Calculations on Ag₃MgF₇ (space group C2/m) with r2SCAN shifted to the HSE06 gap yield a n(589 nm) at 50° from the a axis of 0.00, an index of refraction at 589 nm for light polarized 26° from the c-axis of 2.05 and a n_b(589 nm) of 2.23. Calculations on CsPt₂B₂ (space group C2/m) with DFT-r2SCAN yield a minimum B–B interatomic distance of 1.84 angstrom, a shortest Pt–B bond length of 2.15 angstrom and a shortest Cs–B bond length of 3.35 angstrom. Calculations on EuScSi₂O₇ (space group C2) with DFT-r2SCAN yield an EFG tensor eigenvalue V_zz for Sc of -2.77 ×10²¹ V/m², a scandium electric field gradient (EFG) asymmetry parameter of 0.83, an unsigned quadrupole coupling constant (QCC) of Sc of 14.7 MHz, a highest Sc NQR frequency of 2.93 MHz, an EFG tensor eigenvalue V_zz for Si of 2.25 ×10²¹ V/m² and a silicon electric field gradient (EFG) asymmetry parameter of 0.48. With DFT-r2SCAN, we obtain for Ag₄SiS₄ (space group C2) a D_calc of 5.26 g/cc. Calculations on C28H40O2 (space group P-1) with r2SCAN+rVV10 yield a K/μ of 1.65, a longitudinal sound velocity v_L of 3.98 km/s, a sound velocity v_T (shear mode) of 2.31 km/s, a Debye-averaged speed of sound of 2.56 km/s, a T_D of 377 K and a glass limit of κ_lat of 1.2 W/(m K). With DFT-HSE06, we obtain for zincblende copper monobromide a computed energy band gap of 2.20 eV. In experiments on it, the band gap is 3.1 eV (zincblende, low-temperature data where available). With DFT-r2SCAN, we obtain for the 151Eu Mössbauer spectrum of EuHfRh₂ (space group P4/mmm) an isomeric shift of Eu referred to EuF₃ of -3.3 mm/s, a quadrupolar coupling constant at the Eu nucleus of -22.57 mm/s, an EFG tensor eigenvalue V_zz for Eu of -18.0 ×10²¹ V/m² and a europium electric field gradient (EFG) asymmetry parameter of 0.00. Calculations on Y₄GeO₈ (space group Pnma) with DFT-r2SCAN yield an average Bader charge of Y of 2.23 e, an average Bader charge of Ge of 2.39 e and an average Bader charge of O of -1.42 e. Calculations on Cs₆IBr₅ (space group C2/m) with DFT-HSE06 yield a computed minimum direct band gap of 5.20 eV, a computed SOC-corrected band gap of 4.93 eV and a computed minimum direct band gap with spin-orbit coupling of 4.93 eV. Calculations on Zr₂V₃Rh (space group R-3m) with DFT-r2SCAN yield a real permittivity ε′ at 633 nm of -9.7 and an ε_2 at 633 nm of 29. With r2SCAN shifted to the HSE06 gap, we obtain for CaPdGeO5 (space group C2/c) a refractive index extrapolated to infinite wavelength of 2.38, a high-frequency dielectric constant of 5.68, an optical constant n at 589 nm of 2.86, a double refraction at long wavelengths of 0.048, a birefringence Δn at 589 nm of 0.387 and a direct absorption edge (α = 1 μm⁻¹) of 2.03 eV. Calculations on Ag₂CoPdF₆ (space group P-1) with r2SCAN+U yield an elastic modulus c45 of 1.7 GPa, an elastic modulus c46 of -5.5 GPa and an elastic modulus c56 of -4.6 GPa.